GFN1-xTB (tight binding) run on GaAl2PAs2 in I-4m2, tetragonal, (001) in-plane biaxial strain of +3.6% finished: volume = 22.8 Å³ per atom
PET-OMat-S (machine-learned potential) run on PdNi2Ge4 in R-3m, rhombohedral, (0001) in-plane biaxial strain of +4.5% finished: volume = 16.6 Å³ per atom
PET-OMAD-S (machine-learned potential) run on TiAgCu2 in Fm-3m finished: volume = 13.7 Å³ per atom
PET-OMAD-S (machine-learned potential) run on Al3PSb2 in P3m1, trigonal, -0.8% [0001] uniaxial strain finished: volume = 25.9 Å³ per atom
DFT-HSE06 run on TaFeNi2 in I4/mmm finished: volume = 12.7 Å³ per atom
DFT-HSE06 run on Cd2HgO3 in R-3m, rhombohedral finished: volume = 15.2 Å³ per atom
DFT-r2SCAN run on SbAl3As4 in P3m1, trigonal finished: volume = 25.4 Å³ per atom
DFT-HSE06 run on NbVSe5 in C2 finished: volume = 23.7 Å³ per atom